Simulation summary

Ni6Al5Pb in Cmmm, #65 by r2SCAN+rVV10 => density of states N(E) averaged over approximately EF ± 0.4 eV 0.397 states/eV per atom